Computed values

At the DFT-PBE level, WCrN$_{2}$ in P-3m1 (uniaxial strain ∥ [0001]: +2%) (remark: doubtful) shows a D(E) averaged from about 0.2 eV below to about 0.2 eV above E$_{F}$ of 0.661 states/eV per atom, a mean Fermi velocity ⟨v$_{F}$⟩ of 4.639 10⁵ m/s, a strain-induced change in total energy of 7.547 meV per atom and an axial stress under uniaxial loading (tensile positive) of 13.14 GPa. At the DFT (LDA) level, Al$_{2}$CaSi$_{2}$ in P-3m1 shows a D(E) averaged from about 0.2 eV below to about 0.2 eV above E$_{F}$ of 0.143 states/eV per atom.